At the PET-OMat-S (machine-learned potential) level, monoclinic Li2MgSnSe2Te2 (C2) shows a K_0 of 28 GPa.

At the PET-OMat-S (machine-learned potential) level, hexagonal Zr5C2N3 (P-6m2) shows a K_0 of 200 GPa.

At the WC level, cubic ScPdP (F-43m) shows a K_0 of 130 GPa.

According to PET-OMat-S (machine-learned potential), monoclinic Ba6Sn2PbGe3 (C2) has a K_0 of 27 GPa.

According to PET-OMat-S (machine-learned potential), hexagonal SrCdSn (P63mc) has a K_0 of 37 GPa.

According to GGA-PBEsol, Si3Ge2Sn (I-4m2) has a K_0 of 74 GPa.

At the GGA-PBEsol level, cubic InCuSb (F-43m) shows a K_0 of 75 GPa.

At the SevenNet-0 (machine-learned potential) level, hexagonal BaPb5Sr2Ta4O18 (P-6) shows a K_0 of 81 GPa.

According to GGA-PBEsol, trigonal ZrSnC2 (P3m1) has a K_0 of 137 GPa.

According to GGA-PBEsol, orthorhombic Ru4Al3Si (Pmmm) has a K_0 of 233 GPa.

At the PET-MAD-S 1.6 (machine-learned potential) level, TaTiGe2Si2 (Amm2) shows a K_0 of 139 GPa.

According to GGA-PBEsol, rhombohedral YSbO3 (R3m) has a K_0 of 70 GPa.